DFT results

r2SCAN run on orthorhombic LaInAl3 (Imma) finished: unscreened intraband plasma energy = 4.29 eV, smallest principal value of unscreened ħω_p = 3.49 eV, lowest plasmon excitation energy = 13.08 eV, plasmonic quality factor −ε1/ε2 at 633 nm = 0.48, opaque-surface solar absorptance α_sol = 30 %, visible light transmittance of a 10 nm film = 14 %
r2SCAN run on monoclinic Ca2Ru2Ga3 (C2/m) finished: unscreened intraband plasma energy = 3.40 eV, smallest principal value of unscreened ħω_p = 2.21 eV, lowest plasmon excitation energy = 14.31 eV, plasmonic quality factor −ε1/ε2 at 633 nm = 0.25, opaque-surface solar absorptance α_sol = 47 %, visible light transmittance of a 10 nm film = 35 %